Simulation summary

α-cristobalite SiO2(101) surface with 4.9 single silanol groups per nm², band of the bend of OH bonded to Hf and O (mixed with the torsion of OH bonded to Si; bend of OH bonded to Hf and Si; the lower in wavenumber of 2 such; 2 modes per cell) at the reacting site after the step O-HfCl3* + H2O2 → O-HfCl2(OOH)* + HCl (earlier: HfCl4 binds at O-H and loses Cl as HCl), A_cell = 1.6 nm²
functional: rev-vdW-DF2
remark: not checked against measurements; the product may have lower forms; less sure, as it couples to atoms that were held
infrared band strength per cell for out-of-plane polarisation: 0.7 km/mol